crystal	space group	case	method	remark	result
Ge₄S₂TeSe	Cm	-	DFT (LDA)	-	hole mass (harmonic mean over directions) 1.188 m_e
AgBiCrMoO₈	I-4	-	PBE+U	doubtful	hole mass (harmonic mean over directions) 6.384 m_e
Cd₉ZnHg₂S₁₂	Cm	-	DFT-PBE	-	hole mass (harmonic mean over directions) 0.291 m_e
K₂Na₅AgSe₄	Cm	-	DFT-PBE	-	hole mass (harmonic mean over directions) 1.321 m_e
ZnCd3S3Se	Amm2	-	RPBE	-	hole mass (harmonic mean over directions) 0.300 m_e
2H beta-gallium selenide	-	2D form, 1 layer thick	DFT (LDA)	-	hole mass (harmonic mean over directions) 3.009 m_e
Mg2SnGeN4	Pc	-	DFT-PBE	-	hole mass (harmonic mean over directions) 0.514 m_e
Pb₅SSe₂Te₂	R3m	-	RPBE	doubtful	hole mass (harmonic mean over directions) 0.115 m_e
SnGe₃Se₂Te₂	Cm	-	DFT-r2SCAN	doubtful	hole mass (harmonic mean over directions) 0.066 m_e
Ca₂CrMoO₈	I-4m2	-	PBEsol+U	doubtful	hole mass (harmonic mean over directions) 7.468 m_e
B₃P₂N	Cmc2₁	-	DFT-PBE	-	hole mass (harmonic mean over directions) 0.573 m_e; energy of mixing from BN and BP in the P63mc structure 267.5 meV/atom
Mo₂SSe₂Te	P2₁/m	2D form, 2L	PBE+D3(BJ)	-	hole mass (harmonic mean over directions) 1.439 m_e
PbCdSe2	Pmn21	-	PBE+D3(BJ)	-	hole mass (harmonic mean over directions) 0.364 m_e
CdMg₂O₃	R3	-	DFT-PBEsol	doubtful	hole mass (harmonic mean over directions) 0.918 m_e
LaScBi₂Al₄O₁₂	P-42m	-	DFT (LDA)	-	hole mass (harmonic mean over directions) 2.491 m_e
InAlS₃	Cm	2D form, 1 layer thick	PBE+D3(BJ)	-	hole mass (harmonic mean over directions) 0.511 m_e